face-centered cubic Au(111)/rhombohedral B(101̄1) contact by r2SCAN+rVV10 with HSE06 band edges (remark: this method failed a lab check: a barrier's change between two metals on one substrate) -> electron barrier height 1.69 eV, hole barrier height 0.368 eV
Pt(110)/1L-PtSe₂ junction by r2SCAN+rVV10 with HSE06 band edges (remark: this method failed a lab check: a barrier's change between two contacts, against spectra) -> electron barrier height 1.11 eV, hole barrier height 0.634 eV
Zn/InAs(100) Schottky contact by r2SCAN with HSE06 band edges (remark: this method failed a lab check: a barrier's change between two contacts on one III–V crystal; this method failed a lab check: a barrier's change between two nitrides or other such compounds on Si or Ge) -> electron barrier height -0.396 eV, hole barrier height 0.645 eV
face-centered cubic Al(111)/orthorhombic Bi₂TeO₆(111) contact by r2SCAN+rVV10 with HSE06 band edges (remark: this method failed a lab check: a barrier's change between two metals on one substrate) -> electron barrier height 0.315 eV, hole barrier height 2.65 eV
R-3m HgIn(11-20) on F-43m BP(100) by r2SCAN+rVV10 with HSE06 band edges (remark: this method failed a lab check: a barrier's change between two metals on one substrate) -> electron barrier height 1.18 eV, hole barrier height 0.775 eV
face-centered cubic Au(100)/tetragonal ScPO₄(110) contact by r2SCAN+rVV10 with HSE06 band edges (remark: this method failed a lab check: a barrier's change between two metals on one substrate) -> electron barrier height 2.11 eV, hole barrier height 4.60 eV
a-Al₀.₆Ta₀.₄O₁.₉ in contact with GaN by r2SCAN with hybrid band edges (remark: a learned potential made the glass; this method failed a lab check: barrier for electrons) -> conduction band lineup (Al₀.₆Ta₀.₄O₁.₉ measured from GaN) 2.06 eV
Fd-3m NdMg2(111) on F-43m BAs(111)A, fit 3 by r2SCAN+rVV10 with HSE06 band edges (remark: this method failed a lab check: a barrier's change between two metals on one substrate; 4f levels left out) -> electron barrier height 1.06 eV, hole barrier height 0.692 eV